DFT results

Formula  Functional  Result
AlAsO4 (framework type CHA) with Zn and a charge-balancing H⁺  r²SCAN-D4  magnitude of the NH3 adsorption energy 153 kJ mol⁻¹; magnitude of the H2O adsorption energy 92.9 kJ mol⁻¹; magnitude of the PH3 adsorption energy 92.0 kJ mol⁻¹
ATS-structured GaPO4 with germanium substitution and a compensating proton  Ours   (rVV10)  magnitude of the NH3 adsorption energy 117 kJ mol⁻¹; magnitude of the H2O adsorption energy 65.2 kJ mol⁻¹; magnitude of the PH3 adsorption energy 46.0 kJ mol⁻¹; diameter of the largest sphere that can pass through the pores 6.0 Å
ATS-type AlPO4 with Cd and a proton  Ours   (PBE-D3)  magnitude of the NH3 adsorption energy 122 kJ mol⁻¹; magnitude of the H2O adsorption energy 63.4 kJ mol⁻¹; magnitude of the PH3 adsorption energy 64.3 kJ mol⁻¹; diameter of the largest sphere that can pass through the pores 5.7 Å